Simulation summary

CaNb₂Ir₂ [I4/mmm], Sc_Nb, 1 out of 10 by r2SCAN+SOC (remark: doubtful: it includes the strain energy of another functional's geometry) → substitution energy -0.91 eV
YCuF6 [R-3], Zn substituting for Cu, 1 in 4 by LDA+U (remark: doubtful: the moment doesn't fit the electron count, so bands are partly filled on this k-mesh) → net spin moment of the cell 5.983 μB, largest spin moment on one atom 1.131 μB
YHBrI [R3m], sheet, 3 layers by rev-vdW-DF2 (remark: doubtful) → electron affinity 3.55 eV
TaIrZn₂ [I4̄m2] by DFT-r2SCAN → lattice constant a 4.231 Å, lattice constant c 6.598 Å, density 14.17 g/cm³, mean distance to the nearest neighbour 2.683 Å, shortest distance between two atoms 2.683 Å
Ta₂O₅ [Cmmm], Se_O (site 3 of 3), 1 out of 30 by DFT-HSE06 → lattice constant a 3.815 Å, lattice constant b 13.23 Å, lattice constant c 3.820 Å, mean distance from the doped site to its 2 nearest neighbours 2.566 Å, change in volume per atom 0.329 %
NiAs-type MoN [P6₃/mmc] by DFT-HSE06 → calculated band gap 0.00 eV [observed: MoN (hexagonal, ordered, P63mc): band gap = 0 eV (a metal, no gap)]
Nb₃Au [P4/mmm], (1 1 0) surface, d_slab = 4.8 Å by optB88-vdW (remark: doubtful: it includes the strain energy of another functional's geometry) → surface energy 2.09 J/m²
HfZr₄Ag [P4/mmm] by DFT-PBEsol → lowest optical phonon at the zone centre (negative if imaginary) 56.66 cm⁻¹
NiSn₂ [Fm3̄m] by DFT (LDA) → density of states within about 0.4 eV of the Fermi level 0.430 states/eV per atom
LaCu₂O₄ [I4₁/a], neutral V_Cu, periodic cell with 28 atoms by DFT-r2SCAN → mean outward shift of the defect site's first shell of neighbours 0.286 Å, largest shift of a host atom 0.369 Å
ScCuOS [P4/nmm], (1 0 1) surface, d_slab = 6.6 Å by DFT-HSE06 (remark: doubtful: the cells may differ in a second way, such as a distortion that only some of them made, so their differences needn't come from the stated change) → calculated band gap 2.14 eV
YScAu2Ga2, (11-20) film, about 9 Å thick, with Hg for the outermost Au by HISS+SOC → calculated band gap 0.00 eV